Simulation summary

We ran r2SCAN+rVV10 with HSE06 band edges on hexagonal BeO(10-10) with a tetragonal BaS3(100) overlayer and found that its valence-band offset (film minus the substrate) is 2.50 eV and its conduction-band offset (film minus the substrate) is -4.65 eV.
When cubic InSb(110) with a half-Heusler LiZnP(110) overlayer is calculated with r2SCAN+rVV10 with HSE06 band edges, the valence-band offset (film minus the substrate) is -0.48 eV and the conduction-band offset (film minus the substrate) is 1.29 eV.
We ran r2SCAN+rVV10 with HSE06 band edges on rhombohedral TiNb3O6(10-11) with a rhombohedral RbLuO2(10-11) overlayer and found that its valence-band offset (film minus the substrate) is -2.64 eV and its conduction-band offset (film minus the substrate) is 1.18 eV.
When hexagonal MnTe(0001) with a cubic InP(111)B overlayer is calculated with r2SCAN+rVV10 with HSE06 band edges, the valence-band offset (film minus the substrate) is -0.55 eV and the conduction-band offset (film minus the substrate) is -0.23 eV.
We ran r2SCAN+rVV10 with HSE06 band edges on P213 RuSi(110) on F-43m ZnS(110) and found that its valence-band offset (film minus the substrate) is 1.57 eV and its conduction-band offset (film minus the substrate) is -1.14 eV.
We ran r2SCAN+rVV10 with HSE06 band edges on cubic SrSe(100) with a CaFe2O4-type SrIn2O4(001) overlayer and found that its valence-band offset (film minus the substrate) is -1.63 eV and its conduction-band offset (film minus the substrate) is -1.08 eV.
We ran r2SCAN+rVV10 with HSE06 band edges on orthorhombic Ag2SeO4(011) with a cubic GaSb(110) overlayer and found that its valence-band offset (film minus the substrate) is 1.94 eV and its conduction-band offset (film minus the substrate) is 0.52 eV.
We ran r2SCAN+rVV10 with HSE06 band edges on Fddd Sc2Se3(001) on P42/nmc Zn3P2(100) and found that its valence-band offset (film minus the substrate) is -0.81 eV and its conduction-band offset (film minus the substrate) is -0.73 eV.